Computed values

Task: estimate the classical Monte Carlo in a field (on HSE06's couplings and r²SCAN's moments) result for spinel ZnCr2S4.
Answer: peak magnitude of ΔS_M per unit volume for μ₀ΔH = 5 T 38 mJ/(cm³ K) and ΔS_max magnitude (0–5 T) 9.6 J/(kg K)